Computed values

When Nd2Zr2O7 (Fd-3m) is measured, the density is 6.34 g/cm³. According to r2SCAN, pyrochlore Nd2Zr2O7 has a density ρ of 6.30 g/cc and an energy above the lowest-energy combination of other phases of -27 meV atom⁻¹.
According to r2SCAN+rVV10, KBa2Bi2O7 (I4mm) has a density ρ of 6.99 g/cc, an energy above the lowest-energy combination of other phases of 0 meV atom⁻¹, an energy of cohesion of 4.51 eV atom⁻¹ and an electronic density of states at the Fermi level N(EF) of 0.11 per eV per atom.
At the r2SCAN level, WAlB (Cmcm, no. 63) shows a density ρ of 10.64 g/cc, an energy above the lowest-energy combination of other phases of -20 meV atom⁻¹, an energy of cohesion of 6.24 eV atom⁻¹ and an electronic density of states at the Fermi level N(EF) of 0.19 per eV per atom.
According to r2SCAN, NiV2S4 (C2/m, no. 12) has a density ρ of 4.26 g/cc, an energy above the lowest-energy combination of other phases of 10 meV atom⁻¹, an energy of cohesion of 4.71 eV atom⁻¹ and an electronic density of states at the Fermi level N(EF) of 0.22 per eV per atom.
According to r2SCAN+rVV10, La5Bi4Te (Immm, no. 71) has a density ρ of 7.69 g/cc, an energy above the lowest-energy combination of other phases of 3 meV atom⁻¹, an energy of cohesion of 4.82 eV atom⁻¹ and an electronic density of states at the Fermi level N(EF) of 0.29 per eV per atom.
According to r2SCAN, Sr3Cu4Ge4 (Immm, no. 71) has a density ρ of 5.84 g/cc, an energy above the lowest-energy combination of other phases of 30 meV atom⁻¹, an energy of cohesion of 3.75 eV atom⁻¹ and an electronic density of states at the Fermi level N(EF) of 0.40 per eV per atom.
Experiment gives Zn2SnO4 (spinel, Fd-3m) a density of 6.393 g/cm³ (X-ray density). According to r2SCAN, Zn2SnO4 (P4122) has a density ρ of 6.42 g/cc, an energy above the lowest-energy combination of other phases of 8 meV atom⁻¹ and an energy of cohesion of 4.24 eV atom⁻¹.
According to r2SCAN, NaPtGe3 (I4mm, no. 107) has a density ρ of 7.30 g/cc, an energy above the lowest-energy combination of other phases of 50 meV atom⁻¹, an energy of cohesion of 3.94 eV atom⁻¹ and an electronic density of states at the Fermi level N(EF) of 0.37 per eV per atom.
At the r2SCAN+rVV10 level, ordered MoSe0.5S1.5 (P3m1, no. 156) shows a density ρ of 5.44 g/cc, an energy above the lowest-energy combination of other phases of 7 meV atom⁻¹ and an energy of cohesion of 4.91 eV atom⁻¹.
At the r2SCAN+rVV10 level, MnIn2F6 (Imma, no. 74) shows a density ρ of 4.03 g/cc, an energy above the lowest-energy combination of other phases of 64 meV atom⁻¹ and an energy of cohesion of 4.16 eV atom⁻¹.
At the r2SCAN level, HfZr3C2 (P-3m1) shows a density ρ of 7.69 g/cc, an energy above the lowest-energy combination of other phases of 54 meV atom⁻¹, an energy of cohesion of 7.15 eV atom⁻¹ and an electronic density of states at the Fermi level N(EF) of 0.55 per eV per atom.
In the lab, MgCu2 (Fd-3m) shows a density of 5.76 g/cm³ (single crystal, 298 K). At the r2SCAN+rVV10 level, C15 MgCu2 shows a density ρ of 6.03 g/cc, an energy above the lowest-energy combination of other phases of -51 meV atom⁻¹, an energy of cohesion of 3.47 eV atom⁻¹ and an electronic density of states at the Fermi level N(EF) of 0.39 per eV per atom.
According to r2SCAN, Os2Sn3 (Pbcn, no. 60) has a density ρ of 12.70 g/cc, an energy above the lowest-energy combination of other phases of 201 meV atom⁻¹ and an energy of cohesion of 5.00 eV atom⁻¹.
In experiments on NdFeO3 (Pnma), the density is 6.96 g/cm³ (single crystal, X-ray density, X-ray diffraction). At the r2SCAN+U level, NdFeO3 (Pnma) shows a density ρ of 6.90 g/cc and an energy above the lowest-energy combination of other phases of -37 meV atom⁻¹.
At the r2SCAN+U level, LiTiVO4 (P43) shows a density ρ of 3.85 g/cc and an energy above the lowest-energy combination of other phases of -6 meV atom⁻¹.
At the r2SCAN level, Zn4O3Se (I-42m, no. 121) shows a density ρ of 5.77 g/cc, an energy above the lowest-energy combination of other phases of 112 meV atom⁻¹ and an energy of cohesion of 3.42 eV atom⁻¹.